| compound | space group | system | theory | remark | result |
|---|---|---|---|---|---|
| Ga7AlAs8 | F-43m | Ga-site Rh (Rh(Ga)), atomically ordered alloy, substitution at the 4a Wyckoff site, 4 neighbouring As atoms, average site–As distance 2.46 Å | DD-RSH-CAM | a charge may not be stable | zero-phonon energy for electron capture at a centre of charge 0 0.89 eV; Franck–Condon shift for electron capture at charge 0 0.14 eV; ⟨ħω⟩ (e⁻ capture, initial q = 0) 24 meV; lower bound on the electron–phonon coupling strength (Huang–Rhys S) for electron capture at defect charge 0 6.0; classical barrier for electron capture by multiphonon emission at a center of charge 0 0.96 eV; emission peak energy for radiative electron capture in charge state 0 0.75 eV |
| InAl3P4 | P-43m | Al-site Au (Au(Al)), chemically ordered alloy | DD-RSH-CAM | - | ZPL position for hole capture by a center of charge -2 1.49 eV; relaxation energy for hole capture in charge state -2 0.19 eV; avg. phonon energy (h⁺ capture at q = -2) 33 meV; Huang–Rhys factor (lower bound) for hole capture in the -2 charge state 5.7; classical barrier ΔE_b for non-radiative hole capture in the -2 charge state 2.28 eV; emission maximum assuming radiative hole capture by a center of charge -2 1.30 eV |
| GaAl7N8 | Cm | Ce on Ga's site, an ordered alloy | HSE06 | not checked against measurements | zero-phonon energy for electron capture at a centre of charge +1 2.71 eV; Franck–Condon shift for electron capture at charge +1 0.74 eV; ⟨ħω⟩ (e⁻ capture, initial q = +1) 92 meV; lower bound on the electron–phonon coupling strength (Huang–Rhys S) for electron capture at defect charge +1 8.0; classical barrier for electron capture by multiphonon emission at a center of charge +1 1.32 eV; emission peak energy for radiative electron capture in charge state +1 1.97 eV |
| Ga3AlP4 | P-43m | Cr on Al's site, an ordered alloy | r2SCAN with HSE06 band edges | this method missed its lab check on levels | ZPL position for hole capture by a center of charge -1 1.37 eV; relaxation energy for hole capture in charge state -1 0.18 eV; avg. phonon energy (h⁺ capture at q = -1) 29 meV; Huang–Rhys factor (lower bound) for hole capture in the -1 charge state 6.3; classical barrier ΔE_b for non-radiative hole capture in the -1 charge state 1.93 eV; PL band width W(300 K) for hole capture by the -1 state 0.24 eV |
| cubic BAs | F-43m | Mn on B's site | DD-RSH-CAM | this method missed its lab check on levels | zero-phonon energy for electron capture at a centre of charge 0 1.13 eV; Franck–Condon shift for electron capture at charge 0 0.12 eV; ⟨ħω⟩ (e⁻ capture, initial q = 0) 69 meV; lower bound on the electron–phonon coupling strength (Huang–Rhys S) for electron capture at defect charge 0 1.7; classical barrier for electron capture by multiphonon emission at a center of charge 0 2.18 eV; emission peak energy for radiative electron capture in charge state 0 1.02 eV |
| 2H-molybdenum diselenide | - | Mo-site Ce (Ce(Mo)) | DD-RSH-CAM | not checked against measurements | zero-phonon energy for electron capture at a centre of charge -1 0.72 eV; Franck–Condon shift for electron capture at charge -1 0.06 eV; emission peak energy for radiative electron capture in charge state -1 0.66 eV; emission linewidth at room temperature for electron capture by the -1 charge state 0.13 eV |
| sphalerite (zinc sulphide) | - | Cr in an interstitial position (Cr(i)) | r2SCAN with HSE06 band edges | a lower state may be missing | zero-phonon energy for electron capture at a centre of charge +2 2.46 eV; Franck–Condon shift for electron capture at charge +2 0.88 eV; emission linewidth at room temperature for electron capture by the +2 charge state 0.52 eV |
| InAl3As4 | P-43m | Mg in an interstitial position (Mg(i)), chemically ordered alloy | r2SCAN with HSE06 band edges | a lower state may be missing; the guest may have taken a host atom's site | ZPL position for hole capture by a center of charge 0 1.38 eV; relaxation energy for hole capture in charge state 0 0.71 eV; PL band width W(300 K) for hole capture by the 0 state 0.45 eV |
| 4H-SiC | P63mc | Cu on Si's site, on the 2b site with 4 C neighbours at a mean 1.89 Å | HSE06 | this method missed its lab check on levels | ZPL position for hole capture by a center of charge -2 1.86 eV; relaxation energy for hole capture in charge state -2 0.26 eV; avg. phonon energy (h⁺ capture at q = -2) 87 meV; Huang–Rhys factor (lower bound) for hole capture in the -2 charge state 3.0; classical barrier ΔE_b for non-radiative hole capture in the -2 charge state 2.45 eV; emission maximum assuming radiative hole capture by a center of charge -2 1.60 eV |
| Aurivillius-phase strontium bismuth tantalate | Cmc2_1 | Mn in an interstitial position (Mn(i)) | HSE06 | a lower state may be missing; this method missed its lab check on levels | zero-phonon energy for electron capture at a centre of charge +4 2.37 eV; Franck–Condon shift for electron capture at charge +4 1.24 eV; ⟨ħω⟩ (e⁻ capture, initial q = +4) 83 meV; classical barrier for electron capture by multiphonon emission at a center of charge +4 0.26 eV; emission peak energy for radiative electron capture in charge state +4 1.13 eV; emission linewidth at room temperature for electron capture by the +4 charge state 0.79 eV |
| alpha-aluminium fluoride | - | Al-site Ca (Ca(Al)) | HSE06 | not checked against measurements | zero-phonon energy for electron capture at a centre of charge 0 9.30 eV; Franck–Condon shift for electron capture at charge 0 2.67 eV; ⟨ħω⟩ (e⁻ capture, initial q = 0) 70 meV; lower bound on the electron–phonon coupling strength (Huang–Rhys S) for electron capture at defect charge 0 38.2; classical barrier for electron capture by multiphonon emission at a center of charge 0 4.12 eV; emission peak energy for radiative electron capture in charge state 0 6.63 eV |
| HfSiO4 | I41/amd | Au on Hf's site | r2SCAN with HSE06 band edges | - | zero-phonon energy for electron capture at a centre of charge -1 4.35 eV; Franck–Condon shift for electron capture at charge -1 1.04 eV; ⟨ħω⟩ (e⁻ capture, initial q = -1) 87 meV; lower bound on the electron–phonon coupling strength (Huang–Rhys S) for electron capture at defect charge -1 11.9; classical barrier for electron capture by multiphonon emission at a center of charge -1 2.65 eV; emission linewidth at room temperature for electron capture by the -1 charge state 0.73 eV |
| zinc-blende cadmium sulphide | F-43m | Cd-site Pt (Pt(Cd)) | DD-RSH-CAM | - | zero-phonon energy for electron capture at a centre of charge +1 1.57 eV; Franck–Condon shift for electron capture at charge +1 0.31 eV; ⟨ħω⟩ (e⁻ capture, initial q = +1) 35 meV; classical barrier for electron capture by multiphonon emission at a center of charge +1 1.28 eV; emission peak energy for radiative electron capture in charge state +1 1.26 eV; emission linewidth at room temperature for electron capture by the +1 charge state 0.32 eV |
| α-Ga2O3 | R-3c | Si on O's site | r2SCAN with HSE06 band edges | an unsure finite-size correction | ZPL position for hole capture by a center of charge +5 2.45 eV; relaxation energy for hole capture in charge state +5 1.34 eV; avg. phonon energy (h⁺ capture at q = +5) 46 meV; Huang–Rhys factor (lower bound) for hole capture in the +5 charge state 29.3; classical barrier ΔE_b for non-radiative hole capture in the +5 charge state 0.23 eV; PL band width W(300 K) for hole capture by the +5 state 0.69 eV |
| MgZn3Se4 | P-43m | Zn-site Nb (Nb(Zn)), chemically ordered alloy | HSE06 | - | zero-phonon energy for electron capture at a centre of charge +2 2.01 eV; Franck–Condon shift for electron capture at charge +2 0.34 eV; ⟨ħω⟩ (e⁻ capture, initial q = +2) 27 meV; lower bound on the electron–phonon coupling strength (Huang–Rhys S) for electron capture at defect charge +2 12.5; classical barrier for electron capture by multiphonon emission at a center of charge +2 2.04 eV; emission peak energy for radiative electron capture in charge state +2 1.67 eV |
| silicon carbodiimide nitride | Aea2 | Si-site Ta (Ta(Si)) | r2SCAN with HSE06 band edges | this method missed its lab check on levels | ZPL position for hole capture by a center of charge 0 3.27 eV; relaxation energy for hole capture in charge state 0 0.90 eV; avg. phonon energy (h⁺ capture at q = 0) 98 meV; classical barrier ΔE_b for non-radiative hole capture in the 0 charge state 1.54 eV; PL band width W(300 K) for hole capture by the 0 state 0.72 eV |
| cadmium telluride | - | Cd-site Sn (Sn(Cd)) | DD-RSH-CAM | - | zero-phonon energy for electron capture at a centre of charge +2 1.09 eV; Franck–Condon shift for electron capture at charge +2 0.36 eV; ⟨ħω⟩ (e⁻ capture, initial q = +2) 17 meV; lower bound on the electron–phonon coupling strength (Huang–Rhys S) for electron capture at defect charge +2 21.7; classical barrier for electron capture by multiphonon emission at a center of charge +2 0.37 eV; emission peak energy for radiative electron capture in charge state +2 0.73 eV |
| α-bismuth(III) selenide | - | Pd in an interstitial position (Pd(i)) | HSE06 | a lower state may be missing; this method missed its lab check on levels | ZPL position for hole capture by a center of charge 0 0.49 eV; relaxation energy for hole capture in charge state 0 0.61 eV |
| diamond (carbon) | - | Zn in an interstitial position (Zn(i)) | HSE06 | a lower state may be missing; not converged with the cell's size; this method missed its lab check on levels | ZPL position for hole capture by a center of charge -1 2.68 eV; relaxation energy for hole capture in charge state -1 0.29 eV; avg. phonon energy (h⁺ capture at q = -1) 78 meV; Huang–Rhys factor (lower bound) for hole capture in the -1 charge state 3.7; classical barrier ΔE_b for non-radiative hole capture in the -1 charge state 4.96 eV; emission maximum assuming radiative hole capture by a center of charge -1 2.39 eV |
| InAlP2 | P-4m2 | In-site Ru (Ru(In)) | DD-RSH-CAM | - | ZPL position for hole capture by a center of charge -1 1.42 eV; relaxation energy for hole capture in charge state -1 0.20 eV; avg. phonon energy (h⁺ capture at q = -1) 37 meV; Huang–Rhys factor (lower bound) for hole capture in the -1 charge state 5.4; classical barrier ΔE_b for non-radiative hole capture in the -1 charge state 1.88 eV; emission maximum assuming radiative hole capture by a center of charge -1 1.22 eV |
| Mg3CdTe4 | P-43m | Cd-site Cr (Cr(Cd)), chemically ordered alloy | DD-RSH-CAM | this method missed its lab check on levels | ZPL position for hole capture by a center of charge -1 2.51 eV; relaxation energy for hole capture in charge state -1 0.21 eV; avg. phonon energy (h⁺ capture at q = -1) 30 meV; Huang–Rhys factor (lower bound) for hole capture in the -1 charge state 7.2; classical barrier ΔE_b for non-radiative hole capture in the -1 charge state 6.21 eV; emission maximum assuming radiative hole capture by a center of charge -1 2.30 eV |
| wurtzite beryllium oxide | - | Be-site Nb (Nb(Be)) | HSE06 | - | zero-phonon energy for electron capture at a centre of charge +2 5.91 eV; Franck–Condon shift for electron capture at charge +2 1.17 eV; ⟨ħω⟩ (e⁻ capture, initial q = +2) 108 meV; lower bound on the electron–phonon coupling strength (Huang–Rhys S) for electron capture at defect charge +2 10.8; classical barrier for electron capture by multiphonon emission at a center of charge +2 4.83 eV; emission peak energy for radiative electron capture in charge state +2 4.74 eV |
| MgZnO2 | Pmc2_1 | O-site Si (Si(O)), chemically ordered alloy, host site 2a with 2 Mg/2 Zn coordination, d_avg = 1.98 Å | DD-RSH-CAM | - | zero-phonon energy for electron capture at a centre of charge +5 2.96 eV; Franck–Condon shift for electron capture at charge +5 0.44 eV; emission peak energy for radiative electron capture in charge state +5 2.52 eV; emission linewidth at room temperature for electron capture by the +5 charge state 0.40 eV |
| ScAl7N8 | Cm | Sc-site Ca (Ca(Sc)), chemically ordered alloy | DD-RSH-CAM | a lower state may be missing; this method missed its lab check on levels | zero-phonon energy for electron capture at a centre of charge 0 4.07 eV; Franck–Condon shift for electron capture at charge 0 0.88 eV; ⟨ħω⟩ (e⁻ capture, initial q = 0) 73 meV; lower bound on the electron–phonon coupling strength (Huang–Rhys S) for electron capture at defect charge 0 12.0; classical barrier for electron capture by multiphonon emission at a center of charge 0 2.90 eV; emission peak energy for radiative electron capture in charge state 0 3.19 eV |